* 2H-tungsten ditelluride, 2D sheet, 1 layer thick: DFT (PBE) (remark: doubtful: it includes the strain energy of another functional's geometry) formation energy 0.04 eV/atom
* C in Fd-3m, (110) surface, 11.4 Å film, hydrogen-capped: RPBE surface energy relative to the bulk and H2 molecules -0.731 J/m²
* indium gallium phosphide (In3Ga2P5) in Imm2: GFN1-xTB (tight binding) bulk modulus 71 GPa
* WMoN2 in P3m1: DFT (PBEsol) density of states within about 0.4 eV of the Fermi level 0.670 states/eV per atom, shear modulus (Hill average) 77.42 GPa, Young's modulus (Hill average) 213.9 GPa, elastic constant C11 373.8 GPa, elastic constant C12 208.5 GPa, elastic constant C13 249.0 GPa
* FeMnSSe in R3m, (11-20) facet, film thickness 3.5 Å: hybrid DFT (HSE06) magnetic moment 1.25 μB/atom
* rock salt hafnium carbide in Fm-3m, (110) facet, film thickness 6.6 Å: WC (remark: doubtful: it includes the strain energy of another functional's geometry) surface energy 3.72 J/m2 [experimental value: HfC (phase not stated): mean surface energy 2.13 J/m² (1723 K, multiphase equilibrium)]
* 3R-WS2 in R3m, sheet, 4 layers: PBEsol+D3(BJ)-ATM+SOC hole mass (harmonic mean over directions) 0.548 m_e
* AlSb, (110) film, about 9 Å thick: DFT (r2SCAN) electron affinity 4.18 eV
* Ag-Cu-Sn compound AgCu2Sn in Pmn2_1, (100) facet, film thickness 6.7 Å: PET-OMAD-S (machine-learned potential) surface energy 0.91 J/m2
* gallium aluminum phosphide (Ga4AlP5) in Imm2, (100) facet, film thickness 7.8 Å: r2SCAN+D3(BJ) ionization potential 5.74 eV
* ZrTiSiGe in P2_1/m, (010) facet, film thickness 7.4 Å: revPBE work function 3.58 eV
* In2AsSb in Pmn21, (100) surface, 6.8 Å film: DFT (PBE) electron affinity 4.31 eV